r2SCAN on HSE06 geometries predicts that a substitutional Rh impurity at the Ga site (RhGa) in wurtzite GaN (P6_3mc) (charge 0, spin 1, about C3v symmetry, nucleus: Ga with 4 N at 1.94 to 1.96 Å, 3.15 Å from the atom with the most spin, mean of 3 alike) (remark: the isotropic part lacks core polarization; in a test radical the isotropic part was over 25% off the all-electron value) has an isotropic ⁶⁹Ga hyperfine coupling a of -14.1 MHz and an axial ⁶⁹Ga hyperfine coupling b (A∥ = a + 2b) of 0.69 MHz.
RPBE//rev-vdW-DF2 gives SiH2Cl2* → SiH2Cl* + Cl* on the Si-terminated CoSi2(111) surface with 0.7 iPr-DAD/nm² preadsorbed (1.49 nm² cell, iPr-dad: 1,4-diisopropyl-1,4-diazabutadiene) (remark: not checked against measurements) a reaction energy (each species adsorbed separately) of -0.61 eV.
r2SCAN+rVV10 gives the etch step *Y + *OH + HBr(g) → *Y-Br + H2O(g) (HBr turning OH into H2O; once the site has reacted with 1 HBr) on bare bixbyite Y2O3(111) (1.94 nm² cell) a Y-Br distance at the transition state (a bond that the reaction forms) of 3.44 Å, a O-H distance at the transition state (a bond that the reaction forms) of 1.42 Å, a Br-H distance at the transition state (a bond that the reaction breaks) of 1.56 Å, a O-Y distance at the transition state (a bond that the reaction breaks, shortest of 3) of 2.43 Å and a O-Y distance at the transition state (a bond that the reaction breaks, longest of 3) of 2.81 Å.
r2SCAN+rVV10 on rev-vdW-DF2 geometries predicts that an ordered monolayer of the sulfonic acid C12H26O3S (R-SO3H → RSO3* + ½ H2, R = dodecyl) on bare Au(111) (3.43 molecules per nm², 1 per cell) (remark: not checked against measurements; without the herringbone reconstruction) has a reaction energy per molecule (from the uncoated surface and the gas, negative if favourable) of -1.11 eV and a work function of the uncoated surface of 5.26 eV.
r2SCAN with semicore states gives an In atom (bonded to 6 O at 2.08 to 2.58 Å) in amorphous multicomponent oxide with In, Ga and Zn cations in a mole ratio of 2:1:1 (melt-quench model no. 8, without defects) (remark: such values missed their lab check, which had only other elements; a learned potential made the glass) a quadrupole coupling C_Q of ¹¹⁵In of 238 MHz.
r2SCAN ΔSCF on r2SCAN+rVV10 geometries predicts that a surface O atom (bonded to Si, and to Si of the adsorbate; 0.4 Å below the adsorbate-free surface's top heavy atom) beside the adsorbed product of the step O-SiMe(OMe)2* + H2O → O-SiMe(OH)(OMe)* + MeOH (earlier: SiMe(OMe)3 binds at O-H and loses OMe as MeOH) on amorphous SiO2 with 4.1 OH groups/nm² (coverage 0.69 × 10¹⁴ cm⁻²) (remark: its lab check passed, but had no case like this; one small patch, and a learned potential made the glass; the surface is metastable, as it has a lower form; the product may have lower forms) has a core-level O 1s binding energy (from the vacuum level of the adsorbate-free surface, calibrated to one measured line) of 537.95 eV, a core-level O 1s binding-energy shift (relative to the substrate's own line) of -0.25 eV, an initial-state part of the O 1s shift (relative to the substrate's own line) of -0.33 eV and a final-state (screening) part of the O 1s shift (relative to the substrate's own line) of 0.08 eV.
RPBE//rev-vdW-DF2 predicts that H2O2 on Cp-precovered Rh(111) (1.9 Cp/nm²) (1.57 nm² of surface per periodic cell) (remark: the same calculation in rev-vdW-DF2 missed its lab check on clean surfaces) has an adsorption energy (negative if bound) of -0.04 eV.
LDA on r2SCAN+rVV10 geometries predicts that the TiN/o-ZrO2/TiN stack in short circuit ((001)-oriented Pca2_1 film, Ti-terminated (111) electrodes) (8 cation planes thick, rock-salt TiN strained to fit the film, abrupt single-domain model, polarization counted from cubic fluorite, with 1/2 O removed and 1/2 N added for each outermost cation at its top interface, polarized toward the top interface) (remark: not checked against measurements; includes any change in the interface's reconstruction) has an energy change from the stoichiometric interface (relative to O2 and N2 at 0 K, uncorrected) of 1.77 eV per O replaced.
HSE06 on r2SCAN geometries predicts that an extra Au atom in amorphous SiO2 (charge +2, Fermi level at mid-gap, mean over cells' lowest sites) (remark: not checked against measurements; a learned potential made the glass) has a solution energy (against a free Au atom) of 3.57 eV.
LAK ΔSCF on r2SCAN geometries predicts that a Zn atom (neighbours O at 1.96, 1.97, 2.04 and 2.05 Å; nearest metal Zn at 2.65 Å; 3.93 Å from the defect) at an O vacancy (charge +2; the missing O was bonded to 2 Ga and 1 Zn; nearest metals Ga at 3.0 Å, Zn at 3.0 Å, Ga at 3.0 Å, Ga at 3.0 Å and Ga at 3.7 Å) in a-GaZnO (Ga:Zn = 1:1) (remark: not checked against measurements; a learned potential made the glass; includes a lasting rearrangement of the glass; without the cell's charged background, about 0.2 eV higher per unit of positive charge) has a core-level Zn 2p binding-energy shift (relative to its element's mean in the defect-free film) of 0.14 eV.
ωB97M-V//ωB97X-D3(BJ) gives the gas-phase dissociation CrO2(NMe2)2⁻ → CrO(NMe2)2⁻ + O (remark: not checked against measurements; the double hybrid and the other functionals disagree) a dissociation energy at 0 K of 5.38 eV.
PBEsol ΔSCF on HSE06 geometries gives a Si atom (bonded to 1 H at 1.68 Å and 4 Si at 2.35 to 2.51 Å; bonded to the added H; 7.8 Å into the Si from the other interface) at interstitial H (charge -1; 8.8 Å into the Si from the interface) in a stack of SiO2 on Si(001) under 1.5% biaxial tension (remark: atoms' shifts narrowly missed their lab check; one small model of the interface; the frozen core made Si's shifts 12% too large in test molecules) a core-level Si 2p binding-energy shift (relative to the mean line inside the Si without the defect) of -0.43 eV, an initial-state part of the Si 2p shift (relative to the mean line inside the Si without the defect) of -0.45 eV and a final-state (screening) part of the Si 2p shift (relative to the mean line inside the Si without the defect) of 0.02 eV.
HSE06 on r2SCAN geometries predicts that GaN (P63mc) at a doping level of 2.7×10²¹ cm⁻³ (6.25% substitution of Ga by Ca) (neutral dopants in a periodic supercell, undoped r2SCAN lattice parameters, without SOC) (remark: not checked against measurements; the valence band edge is ill-defined) has a calculated mean energy of the lowest minority-spin impurity band in the gap (above the valence band edge) of 0.48 eV, a calculated bottom of the lowest minority-spin impurity band in the gap (above the valence band edge) of 0.41 eV, a calculated top of the lowest minority-spin impurity band in the gap (above the valence band edge) of 0.82 eV, a filling of the lowest minority-spin impurity band in the gap of 92 %, a share on Ca of the lowest minority-spin impurity band in the gap of 10 % and a share on Ca's neighbors of the lowest minority-spin impurity band in the gap of 71 %.
HSE06 on r2SCAN+rVV10 geometries predicts that monoclinic Hf0.5Zr0.5O2, space group P21/c, anion-doped with nitrogen (3.12% of anion sites) and containing 1.56% compensating oxygen vacancies (epitaxially strained to the (001) plane of the polar phase at -2% biaxial strain, in its own lowest-energy orientation, single Hf16Zr16O61N2 SQS) (remark: not checked against measurements) has an energy relative to the polar Pca21 film of -58.5 meV per formula unit.
rev-vdW-DF2 predicts that MoHCp(CO)3 adsorbed on Mo(110) precovered with 11.4 O per nm² (1.75 nm² of surface per periodic cell) (remark: a bond is so stretched that an adsorbate may be little more than its pieces; it may split as it lands; the layer has a lower arrangement that the search missed) has a longest C-O bond length within the adsorbate of 1.35 Å.
PBEsol ΔSCF on r2SCAN+rVV10 geometries predicts that a Si atom (in SiH2; bonded to 2 H, and to 4 Cu of the surface) of reacted SiH2I2 (split into SiH2 (on Cu) and 2 × I (on Cu)) on pristine copper (100) substrate (coverage 0.99 × 10¹⁴ cm⁻²) (remark: not checked against measurements; other products may be lower) has a core-level Si 2p3/2 binding-energy shift (relative to Si bonded to 2 H and 2 I in gaseous SiH2I2, after adding the adsorbate-free surface's work function) of -4.05 eV.
binary-encounter-Bethe (BEB) theory on G0W0 levels//ωB97X-D3(BJ) predicts that gaseous CuCl(vtms) (name: chloro(vinyltrimethylsilane)copper) (remark: not checked against measurements) has a total electron-impact ionization cross section at 70 eV of 22.8 Å², a total electron-impact ionization cross section at 100 eV of 22.8 Å², a total electron-impact ionization cross section at 200 eV of 19.2 Å², a total electron-impact ionization cross section at 500 eV of 12.0 Å² and a total electron-impact ionization cross section at 1000 eV of 7.45 Å².
HSE06 on r2SCAN geometries predicts that a Zn atom (bonded to 3 O; to 4 O without the defect; 2.53 Å from the defect) at an O vacancy (charge 0; the missing O was bonded to 3 In and 1 Zn; nearest metals In at 1.8 Å, In at 2.0 Å, Zn at 2.5 Å, In at 2.7 Å and In at 3.5 Å) in a-InZnO (In:Zn = 1:3) (remark: such values missed their lab check; a learned potential made the glass; it may ionize in a larger cell) has a quadrupole coupling C_Q of ⁶⁷Zn of 33.8 MHz.
B2GP-PLYP-D3(BJ)//ωB97X-D3(BJ) predicts that the gas-phase dissociative ionization e⁻ + VH(OEt)3 → V(OEt)3 + H⁺ + 2 e⁻ (remark: not checked against measurements) has a thermochemical threshold energy at 0 K of 15.87 eV.
PBE0-D3(BJ)//ωB97X-D3(BJ) predicts that e + TiCl4(THF) → TiCl4⁻ + THF (dissociative attachment, gas phase) (thf: tetrahydrofuran) (remark: not checked against measurements) has a thermochemical threshold energy at 0 K of -2.28 eV.
DFT (r2SCAN) predicts that a substitutional Mg impurity at the Ga site neighboring a substitutional N impurity at the P site (MgGa–NP) in zinc-blende GaP (charge -1, C3v symmetry, local vibrational mode: the 2nd highest of 3, mainly a stretch of Mg-N) has an isotope shift of the harmonic wavenumber (¹⁵N in place of ¹⁴N at the defect's N) of -13.6 cm-1 and an isotope shift of the harmonic wavenumber (²⁶Mg in place of ²⁴Mg at the defect's Mg) of -2.6 cm-1.
r2SCAN+rVV10 gives an isolated ZnO(10-10) slab of 6 cation planes built from the P6_3mc wurtzite phase (1 Mg_Zn in a bare 2×1 cell of 34 Å², dopants in the innermost layers) (remark: not checked against measurements; the k-mesh can miss a band edge) an ionisation energy (mean of both faces) of 5.92 eV, an electron affinity (mean of both faces) of 4.75 eV and a calculated band gap (counting any surface states) of 1.17 eV.
DD-PBE0 on HSE06 geometries predicts that O on As's site next to interstitial H in zinc-blende GaAs (F-43m) (charge +1, spin 1/2, about Cs symmetry, nucleus: As with 4 Ga at 2.45 to 2.46 Å, 2.45 Å from the atom with the most spin) (remark: this charge is never the stable one; the isotropic part lacks core polarization) has an isotropic ⁷⁵As hyperfine coupling a of 39.6 MHz and an axial ⁷⁵As hyperfine coupling b (A∥ = a + 2b) of 13.8 MHz.
DFT (PBEsol) predicts that the band of the skeletal bend at CH bonded to two C and Si (mixed with the skeletal bend at CH bonded to two C; the higher in wavenumber of 2 such; one mode per cell) at the reacting site after the step Si-H* + CoCp2 → Si-C5H5* + CoH(C5H5) on Si(100)-(2×1), with one H on each dimer atom (1.2 nm² cell) (remark: the product may have lower forms) has a harmonic wavenumber of 814 cm-1.